Computed values

With PBE+D3(BJ), we obtain for Sc2Sb2SeTe5 (Cm) a formation energy per atom of -0.62 eV/atom.

With optB86b-vdW, we obtain for K3LiGe4 (Pnma) (remark: doubtful: it includes the strain energy of another functional's geometry) a formation energy per atom of -0.30 eV/atom.

Experimentally, Ag0.5Au0.5 (alloy, Fm-3m) has a formation enthalpy of -0.95 kcal/mol (solid solution). With PET-OMAD-S (machine-learned potential), we obtain for AuAg (R3̄m, no. 166) (optimized from the CuPt prototype) a formation energy per atom of -0.04 eV/atom.

Calculations on Ti₃CrN₄ (Pm3̄m, no. 221) with SevenNet-l3i5 (machine-learned potential) yield a formation energy per atom of -1.43 eV/atom.

Calculations on K₂VGe₃O₉ (P6₃/m, no. 176) with PBE+U yield a formation energy per atom of -2.23 eV/atom.

Calculations on GeBiGaS₄ (R3m, no. 160) with DFT-LDA yield a formation energy per atom of -0.44 eV/atom.

With GGA-PBE, we obtain for Ca₂Fe₅B₄ (Fmmm, no. 69) a formation energy per atom of -0.23 eV/atom.

With PBE+U, we obtain for Sr₂Cr₄O₉F₂ (C2/m, no. 12) a formation energy per atom of -2.52 eV/atom.